Computed values

Formula & Space group & Case & Functional & Maximum dynamically screened moment of a d shell in the paramagnetic state [μB] & Largest instantaneous d-shell moment m$_{inst}$ [μB] \\
\hline
Cr2WMoN4 & P3m1 & Sn substituting for Cr (site 2 of 4), 25% Sn & PBEsol+DMFT & 2.325 & 2.728 \\